The band of the O-C stretch of CH3 bonded to O (2 modes per cell) at the reacting site after the step N-H* + SiPh(OMe)3 → N-SiPh(OMe)2* + MeOH on β-Si3N4(0001) surface terminated with 6.0 NH2 and 6.0 NH per nm² (lateral cell size 1.5 nm²) was studied in r2SCAN+rVV10 (remark: not checked against measurements; the product may have lower forms), where its IR intensity per cell with the field normal to the surface equals 68 km/mol.
A rhodium-on-lithium substitution in LiNbO3-type lithium tantalate (optimal growth conditions for doping, Rh at 0 eV and Li at -3.09 eV on a chemical-potential scale where the pure elements are 0) was studied in r2SCAN with HSE06 band edges (remark: an unsure finite-size correction; not checked against measurements), where its formation energy at the VBM for charge state +5 equals -8.97 eV.
perovskite SrHfO3 with 2 K for Sr and 1 O vacancy in 8 formula units (lowest arrangement found, stress-free, space group Pm, pseudocubic axes a ≤ b ≤ c, single domain at 0 K and fixed strain) was studied in DFT (PBEsol) (remark: the same calculation in r2SCAN+rVV10 missed its lab check), where its smallest eigenvalue of the static dielectric tensor equals 26.0, its middle eigenvalue of the static dielectric tensor equals 27.9 and its largest principal zero-frequency dielectric constant equals 31.3.
Within TASK on r2SCAN geometries, β-Ga2O3 (C2/m) with substitutional As_Ga at a concentration of 3.2×10²¹ cm⁻³ (8.33% of Ga sites) (r2SCAN cell dimensions of the dopant-free crystal, periodic neutral dopants on 6-coordinate sites with O ligands, local point group m, spin-orbit effects excluded) (remark: not checked against measurements) is found to have a Ē(As p, CB) − E_VBM of 7.37 eV, a bottom of the As p level in the conduction band (above the valence band edge) of 6.44 eV, a top of the As-p-derived conduction-band states above the valence band maximum of 8.73 eV, an As p-level occupancy in the conduction band of 0.0 % and a share on As of the As p level in the conduction band of 30 %.